Simulation summary

[HSE06 hybrid DFT] tetragonal CsOsO4 [I4_1/a, no. 88]: maximum absolute site-projected moment within Os spheres = 0.32 Bohr magnetons
[HSE06 hybrid DFT] CsCuScS3 [Cmcm]: maximum absolute site-projected moment within Cu spheres = 0.46 Bohr magnetons, maximum absolute site-projected moment within S spheres = 0.14 Bohr magnetons
[HSE06 hybrid DFT] CsPdCr2O8 [P-3]: maximum absolute site-projected moment within Pd spheres = 0.55 Bohr magnetons
[HSE06 hybrid DFT] monoclinic CsAgZnCl5 [C2/c, no. 15]: maximum absolute site-projected moment within Ag spheres = 0.36 Bohr magnetons